Formula  System  Functional  Remark  ²⁹Si a_iso [MHz]  b(²⁹Si) (A∥ = a + 2b) [MHz]
4H-silicon carbide  Pt at the Si position, 4H polytype, charge -2, spin 1, on the hexagonal site of Si, about C3v symmetry, nucleus: Si with 4 C at 1.82 to 1.91 Å, 3.1 Å from the atom with the most spin, mean of 3 alike  PBEsol on HSE06 geometries  the ground state is unsure; a mean over unlike nuclei or directions; the isotropic part lacks core polarization  3.12  -0.29